DFT results

With DFT-HSE06, we obtain for FePS3 (iron thiophosphate) [C2/m] ((001) biaxial strain, ε = -1.2%) (remark: not the ground state) a net magnetic moment of 0.0 μB/atom.
Calculations on a free-standing 2D crystal of VS2 (vanadium(IV) sulfide) (uniaxially strained in-plane by +3%, normal to a shortest lattice vector) with MS2 yield a net magnetic moment of 0.3 μB/atom.
With DFT-PBEsol, we obtain for a free-standing 2D crystal of VTe2 (vanadium(IV) telluride) a net magnetic moment of 0.1 μB/atom.
Calculations on Zn2V3CoO8 [Cmc21] with DFT-r2SCAN yield a net magnetic moment of 0.1 μB/atom.
With revPBE, we obtain for Mn2FeNi [P4mm] (remark: doubtful) a net magnetic moment of 0.6 μB/atom.
With PBE+U, we obtain for Sr6FeIr2O12 [C2/m] a net magnetic moment of 0.4 μB/atom.
With DFT-PBE, we obtain for MnFeNi2 [Pmmm] ((100) biaxial strain, ε = +1%) a net magnetic moment of 1.9 μB/atom.
Calculations on Sr2CoMnO5 [P4/mmm] with DFT-PBE yield a net magnetic moment of 0.6 μB/atom.